DFT results

Formula & Case & Functional & Remark & Result \\
\hline
otherwise bare Ge(001)-(2×1) & reaction SiH2* → SiH* + H* (decomposition of an adsorbed fragment; the group's H moves to a surface Ge atom that is bonded to its site) bridging neighbouring atoms of two dimers in one row (Ge and Sn), 2.56 nm² cell & RPBE//r²SCAN+rVV10 & r2SCAN+rVV10 missed its lab check on barriers; the surface rearranged as it relaxed & activation barrier (from the start of the path) 0.85 eV \\
α-cristobalite SiO$_2$(101) with 4.9 Q3 silanols (single Si-OH) per nm² & reaction O-SiMe2(NMe2)* + H2O → O-SiMe2(OH)* + HNMe2 (co-reactant's ligand exchange; following O-H* + SiMe2(NMe2)2 → O-SiMe2(NMe2)* + HNMe2; the grafted Si is bonded to one O of the surface), 1.63 nm² cell & ωB97M-V//r²SCAN+rVV10 with a CCSD(T) cluster correction & r2SCAN+rVV10 missed its lab check on barriers; a higher saddle may lie on the way & activation barrier (from the adsorbed state) 1.00 eV; transition-state energy (relative to the separated reactants) 0.31 eV; reverse barrier (from the adsorbed products) 0.72 eV \\
amorphous Si$_3$N$_4$ with 4.3 NH$_2$ and 4.3 NH per 100 Å² of surface & reaction GeH4 → GeH3* + H* (with the H going to the surface's N, opening one of the surface's Si-N bonds), 1.16 nm² cell & HSE06-D3(BJ)//r²SCAN+rVV10 & r2SCAN+rVV10 missed its lab check on barriers; its edge-sharing tetrahedra may be unusually reactive; one patch of a glass that a learned potential made; the slab has a lower form & activation barrier (from the adsorbed state) 1.02 eV; transition-state energy (relative to the separated reactants) 0.57 eV \\
hydrogen-terminated Si(001)-2×1 surface & reaction H* + H* → H2(g) (recombinative desorption) with one atom from each of two neighbouring top atoms that aren't dimerised (SiH-H and SiH-H), 2.36 nm² cell & rev-vdW-DF2//r²SCAN+rVV10 & r2SCAN+rVV10 missed its lab check on barriers; a lower path may exist & activation barrier 2.59 eV; reverse barrier (from the adsorbed products) 2.47 eV \\
clean Si(001)-(2×1) under +3.0% biaxial strain & reaction Sn (second layer) + Si (top layer) → Sn (top layer) + Si (second layer) (direct exchange between the top two layers; the two bonded atoms swap places directly, with no adatom or vacancy to help), 2.51 nm² cell & rev-vdW-DF2//r²SCAN+rVV10 & not checked against measurements & activation barrier 1.13 eV; reverse barrier 1.63 eV \\
bare WC(0001), ending in W & reaction H2 → H* + H*, 0.88 nm² cell & r²SCAN+rVV10 & this method missed its lab check on barriers & activation barrier (from the adsorbed state) 0.18 eV; transition-state energy (relative to the separated reactants) -0.35 eV \\
H-covered GaN(0001), with one In atom in the nearest like top site that isn't bonded to the site & reaction H* + H* → H2(g) (recombinative desorption) at two neighbouring top atoms (Ga-H and Ga-H), H on three top atoms in four, 1.05 nm² cell & r²SCAN+rVV10 & this method missed its lab check on barriers & activation barrier 2.55 eV \\
clean Si(001)-(2×1) under +1.5% biaxial strain & reaction C (second layer) + Si (top layer) → C (top layer) + Si (second layer) (direct exchange between the top two layers; the two bonded atoms swap places directly, with no adatom or vacancy to help), 2.44 nm² cell & r²SCAN+rVV10 & not checked against measurements & activation barrier (from an intermediate) 1.52 eV; reverse barrier 2.08 eV; overall barrier (largest rise from any state to a later one) 1.52 eV \\
silicon-rich a-SiN:H ([H] = 13 at.%, cell composition Si$_{52}$N$_{56}$H$_{16}$) & reaction Si-N + H2O → Si-OH + H-N of one molecule with one Si-N bond, at the bond with the lowest transition state found & r²SCAN on r²SCAN+rVV10 geometries & barely checked against measurements; the glass is a bond-switching model; probably about 0.2 eV too low, to judge by coupled cluster on molecules & activation barrier (from the molecule's lowest state beside the bond) 0.42 eV \\
chlorine-terminated Si(001)-2×1 surface & reaction Si2H6(g) + Cl* → SiH3* + SiH3Cl(g) (exchange with a surface group; the two bonds swap partners) at a surface Ge atom next to Si, 2.36 nm² cell & ωB97M-V//r²SCAN+rVV10 & not checked against measurements & activation barrier (from the adsorbed state) 2.19 eV; transition-state energy (relative to the separated reactants) 1.91 eV; reverse barrier (from the adsorbed products) 2.75 eV \\
OH-terminated a-MoO$_3$ (4.1 OH/nm²) as a model for molybdenum native oxide & reaction BuSH → SBu* + H* (by S-H scission; BuSH = butanethiol), 1.46 nm² cell & r²SCAN+rVV10 & this method missed its lab check on barriers; from a constrained structure, not a true saddle; one patch of a glass that a learned potential made & activation barrier (from the adsorbed state) 1.29 eV; transition-state energy (relative to the separated reactants) 0.40 eV \\
vitreous Zn$_2$SiO$_4$ & reaction Zn-O + H2O → Zn-OH + H-O of one molecule with one Zn-O bond, at the bond with the lowest transition state found & r²SCAN+rVV10 & barely checked against measurements; a learned potential made the glass; probably about 0.2 eV too low, to judge by coupled cluster on molecules; the search is unsure in glasses with a metal; the molecule may have easier ways to react; the attacked bond doesn't fully break; includes the molecule's move from another atom, where it may react more easily & activation barrier (from the molecule's lowest state beside the bond) 0.27 eV \\